Simulation summary

Compound  Space group  Case  Method  Remark  Result
hexagonal B$_{2}$Os$_{3}$U  #191  Ir on the Os site, 16.7% Ir doping  optB86b-vdW  -  density of states within about 0.4 eV of the Fermi level 0.756 states/eV per atom; spin polarisation near the Fermi level 29.28 %; net spin moment of the cell 2.353 μB; largest spin moment on one atom 1.348 μB
hexagonal As$_{3}$GeRh$_{6}$Sr  #187  P on the As site, 1 in every 9 substituted  HSE  -  density of states within about 0.4 eV of the Fermi level 0.343 states/eV per atom
tetragonal FeGeNi$_{6}$  #123  neutral Ni vacancy (next to 2 Fe, 2 Ge and 8 Ni), supercell of 32 atoms  vdW-DF2  -  density of states within about 0.4 eV of the Fermi level 0.878 states/eV per atom; spin polarisation near the Fermi level -31.24 %; net spin moment of the cell 19.51 μB; largest spin moment on one atom 2.782 μB
triclinic Mn$_{2}$S$_{8}$TiV  #2  -  BEEF-vdW  -  density of states within about 0.4 eV of the Fermi level 0.443 states/eV per atom; spin polarisation near the Fermi level 28.01 %; largest spin moment on one atom 2.940 μB
trigonal CoRu$_{5}$  #164  Ag on the Ru site (site 5 of 5), 10% Ag doping  GGA-PBEsol  doubtful  density of states within about 0.4 eV of the Fermi level 0.924 states/eV per atom; net spin moment of the cell 2.282 μB; largest spin moment on one atom 1.226 μB
orthorhombic ordered Hf$_{2.5}$Ti$_{2.5}$Ge$_{3}$  #38  neutral Ge vacancy (site 3 of 4), supercell of 32 atoms  rev-vdW-DF2  -  density of states within about 0.4 eV of the Fermi level 0.724 states/eV per atom
orthorhombic ordered Ta$_{0.5}$Nb$_{0.5}$W$_{7}$  #65  neutral W vacancy (site 3 of 6), supercell of 32 atoms  r²SCAN  -  density of states within about 0.4 eV of the Fermi level 0.467 states/eV per atom
V4AlC2P  P-6m2  N substituting for C, 1 in 8  r²SCAN  -  density of states within about 0.4 eV of the Fermi level 0.517 states/eV per atom